We ran r²SCAN on helium at an interstitial site in CuZrGe2 (space group P4/nmm, #129) (remark: in a cell of 16 atoms) and found that its He–host binding energy for a single guest atom is -2.70 eV and its volume occupied by a single inserted He atom is 7.9 Å3.
When helium at an interstitial site in Zr5Sc4C8 (space group P-1, #2) is calculated with r²SCAN, the He–host binding energy for a single guest atom is -0.53 eV, the volume occupied by a single inserted He atom is 1.8 Å3 and the change in total magnetic moment of the cell on adding one He atom is 0.00 Bohr magnetons.
When helium at an interstitial site in W2Zr5Y4C8 (space group C2/m, #12) is calculated with r²SCAN, the He–host binding energy for a single guest atom is -0.67 eV, the volume occupied by a single inserted He atom is 2.3 Å3 and the change in total magnetic moment of the cell on adding one He atom is 0.00 Bohr magnetons.
We ran r²SCAN on helium at an interstitial site in Zr2Y2Ba3Si16N28 (space group P3m1, #156) and found that its He–host binding energy for a single guest atom is -0.08 eV, its volume occupied by a single inserted He atom is 0.3 Å3 and its change in total magnetic moment of the cell on adding one He atom is 0.00 Bohr magnetons.
We ran r²SCAN on helium at an interstitial site in half-Heusler IrZrAs (remark: in a cell of 12 atoms) and found that its He–host binding energy for a single guest atom is -0.97 eV and its volume occupied by a single inserted He atom is 2.4 Å3.
We ran r²SCAN on interstitial He in GeSiO4 (space group C2) and found that its He–host binding energy for a single guest atom is -0.44 eV, its volume occupied by a single inserted He atom is 13.2 Å3 and its change in total magnetic moment of the cell on adding one He atom is 0.00 Bohr magnetons.
When interstitial He in Sc3Zr6C8 (space group R3) is calculated with r²SCAN, the He–host binding energy for a single guest atom is -0.77 eV, the volume occupied by a single inserted He atom is 3.1 Å3 and the change in total magnetic moment of the cell on adding one He atom is -0.54 Bohr magnetons.
We ran r²SCAN on helium at an interstitial site in Ta2Hf4RbN9 (space group P-1, #2) and found that its He–host binding energy for a single guest atom is -0.02 eV, its volume occupied by a single inserted He atom is 1.0 Å3 and its change in total magnetic moment of the cell on adding one He atom is 0.00 Bohr magnetons.
We ran r²SCAN on interstitial He in Sc6Co16Si7 (space group Fm-3m) and found that its He–host binding energy for a single guest atom is -1.25 eV, its volume occupied by a single inserted He atom is 1.7 Å3 and its change in total magnetic moment of the cell on adding one He atom is 0.00 Bohr magnetons.
We ran r²SCAN on helium at an interstitial site in Ni2LaSi2 (space group I4/mmm, #139) (remark: in a cell of 15 atoms) and found that its He–host binding energy for a single guest atom is -2.12 eV and its volume occupied by a single inserted He atom is 9.7 Å3.
When interstitial He in Hf2Ta2N5 (space group C2/m) is calculated with r²SCAN, the He–host binding energy for a single guest atom is -0.95 eV, the volume occupied by a single inserted He atom is 1.7 Å3 and the change in total magnetic moment of the cell on adding one He atom is 0.00 Bohr magnetons.